Simulation summary

α-aluminum(III) oxide, Hᵢ-V_O associate, minimum-energy configuration at every charge state by DD-r²SCAN (remark: not checked against measurements) => lowest diagonal component of the elastic dipole tensor in its principal axes, for charge state -1 and a Fermi level at the valence band edge (positive if it swells the crystal) -4.0 eV, elastic dipole P_mid (intermediate eigenvalue, positive for outward expansion of the crystal), charge -1, EF = VBM 7.1 eV, largest eigenvalue of the defect force-dipole tensor at charge -1, with the Fermi level at the valence band edge (positive when the defect expands the lattice) 20.7 eV
4H-carborundum (No. 186), Taᵢ center, minimum-energy configuration at every charge state by HSE06 (remark: not checked against measurements) => lowest diagonal component of the elastic dipole tensor in its principal axes, for charge state +2 and a Fermi level at the valence band edge (positive if it swells the crystal) 24.0 eV, elastic dipole P_mid (intermediate eigenvalue, positive for outward expansion of the crystal), charge +2, EF = VBM 26.5 eV, largest eigenvalue of the defect force-dipole tensor at charge +2, with the Fermi level at the valence band edge (positive when the defect expands the lattice) 27.2 eV
o-hafnium(IV) oxide (No. 29), Hᵢ-Mg_Hf associate, minimum-energy configuration at every charge state by HSE06 (remark: not checked against measurements) => lowest diagonal component of the elastic dipole tensor in its principal axes, for charge state -1 and a Fermi level at the valence band edge (positive if it swells the crystal) 0.4 eV, elastic dipole P_mid (intermediate eigenvalue, positive for outward expansion of the crystal), charge -1, EF = VBM 3.0 eV, largest eigenvalue of the defect force-dipole tensor at charge -1, with the Fermi level at the valence band edge (positive when the defect expands the lattice) 5.4 eV
monoclinic zirconium(IV) oxide (No. 14), V_O-Si_Zr associate, minimum-energy configuration at every charge state by HSE06 (remark: not checked against measurements) => lowest principal elastic dipole moment at charge 0 (positive sign: defect expands the lattice) 0.1 eV, intermediate eigenvalue of the elastic dipole tensor in charge state 0 (positive for lattice expansion) 2.4 eV, maximum eigenvalue of the elastic dipole tensor Pij for q = 0 (positive = expansive) 6.0 eV